| Formula | Space group | Case | Method | Remark | Result |
|---|---|---|---|---|---|
| cubic molybdenum | Im3̄m | kink in a step parallel to the [11̄1] direction on the (110) facet, unreconstructed, from the vicinal (15 10 -3) surface with kinks 9.9 Å apart and terraces 8.7 Å wide | GGA-PBEsol | not checked against measurements; depends on the convention for the step's length, here its perpendicular projection | kink formation energy (of one of its two sorts of kink) 395 meV |
| amorphous Ga-Zn mixed oxide with a molar Ga-to-Zn ratio of 1:2 | - | H on metal at an O vacancy holding one H (charge +1) | r²SCAN | such values missed their lab check, which had only other elements; a learned potential made the glass; some sites include a lasting rearrangement of the glass | size of the quadrupole coupling C_Q of ²H (mean over 5 sites) 0.070 MHz; size of the quadrupole coupling C_Q of ²H (lowest of 5 sites) 0.056 MHz; size of the quadrupole coupling C_Q of ²H (highest of 5 sites) 0.083 MHz; scatter (1σ) of the size of the quadrupole coupling C_Q of ²H (over 5 sites) 0.012 MHz |
| bare copper(111) | - | HfCl4 adsorbed on a full inhibitor layer of butyl(dimethylamino)dimethylsilane (bound by SiMe2(nBu)(NMe2) → SiC8H20N* + ½ H2; 1.3 per nm²), less one molecule per cell,, 1.48 nm² cell, gas at 10 Pa | transition-state theory on optB88-vdW//r²SCAN+rVV10 | not checked against measurements; with estimated vibrations | log10 of the equilibrium fractional coverage by the intact molecule, ignoring reactions (250 °C) -2.0 |
| non-crystalline Ga₂O₃ | - | Ga atom (bonded to 4 O; 3.42 Å from the defect) at an O vacancy (charge 0; the missing O was bonded to 3 Ga; nearest metals Ga at 1.4 Å, Ga at 1.6 Å, Ga at 2.1 Å, Ga at 3.0 Å and Ga at 3.4 Å) | r²SCAN | not checked against measurements; a learned potential made the glass; with the core hole its sign may differ | initial-state Ga 1s binding-energy shift (relative to its element's mean in the defect-free film) 0.30 eV; initial-state Ga 1s binding-energy shift (relative to the same atom without the defect) 0.17 eV |
| clean TiN(100) | - | reaction AlHMe2 → C2H6Al* + H* (by C-H scission, with the H going to the surface's N; AlHMe2 = hydridodimethylaluminium), 1.16 nm² cell, gas at 10 Pa | transition-state theory on r²SCAN+rVV10 | this method missed its lab check on sticking probabilities; with estimated vibrations | log10 of the prefactor of the reaction from the adsorbed state in s⁻¹ (250 °C) 12.5; log10 of the rate constant of the reaction from the adsorbed state in s⁻¹ (250 °C) -1.1 |
| one Na atom adsorbed on suspended graphene with an SW(55-77) defect | - | - | RPBE on r²SCAN+rVV10 geometries | not checked against measurements | barrier to pass through the sheet from where it lands 8.21 eV |
| S on O's site near the interface of amorphous Al2O3 on monolayer MoS2 | - | 1.0 Å into the amorphous Al2O3 from interface 1, at a site bonded to 3 Al | TASK | one site in one model; a metastable level in HSE06; includes a wider rearrangement of the stack; not converged with the cell's size; the same calculation in HSE06 missed its lab check | transition level above valence band of monolayer MoS2 (+2/+1) 0.42 eV; transition level above valence band of monolayer MoS2 (+1/0) 0.07 eV |
| wurtzite cadmium sulfide | P6₃mc | Alᵢ center | HSE06 | a lower state may be missing; the guest may have taken a host atom's site; a charge may not be stable; this method missed its lab check on levels | zero phonon line (hole capture at charge +2) 1.58 eV; relaxation energy (hole capture at charge +2) 0.52 eV; mean phonon energy (hole capture at charge +2) 32 meV; classical barrier to nonradiative capture (hole capture at charge +2) 0.55 eV; emission peak if radiative (hole capture at charge +2) 1.07 eV; emission width at 300 K (hole capture at charge +2) 0.41 eV |
| reaction Ru(chd)(CO)3* → Ru(cyclo[CH2CHCHCHCHCH])(CO)3* + H* on Ru(10-11) | - | chd: 1,3-cyclohexadiene | optB88-vdW//rev-vdW-DF2 | the same calculation in rev-vdW-DF2 missed its lab check | activation barrier from the adsorbed reactant 0.37 eV; energy of the transition state relative to the gas-phase reactant -3.81 eV |
| reaction Co(tmeda)Cl2* → CoCl2* + tmeda* on Co/Si-terminated CoSi(100) | - | tmeda: tetramethylethylenediamine | harmonic transition-state theory on r²SCAN+rVV10//rev-vdW-DF2 | the same calculation in rev-vdW-DF2 missed its lab check on barriers; the energy of spin polarization is rev-vdW-DF2's; no saddle, and the path may rise further; the slab's lower magnetic state isn't used | log10 of the forward rate constant in s⁻¹ (200 °C) 11.8; log10 of the forward rate constant in s⁻¹ (300 °C) 12.0; log10 of the forward rate constant in s⁻¹ (400 °C) 12.2; log10 of the backward rate constant in s⁻¹ (300 °C, per site at unit coverages) 10.2; log10 of the reaction probability per collision from the gas (300 °C) 0.0 |
| gas-phase ion-pair formation e⁻ + P(vinyl)2 → P(vinyl)⁻ (rearranged) + C2H3⁺ + e⁻ | - | - | CCSD(T)//ωB97X-D3(BJ) | not checked against measurements | thermochemical threshold energy at 0 K 11.02 eV |
| beta-silicon nitride | - | 6h N site | GGA-PBEsol | - | distance from N to Si (the 3 nearest Si) 1.74 Å; stretching force constant between N and Si (the 3 nearest Si) 15.4 eV/Å² |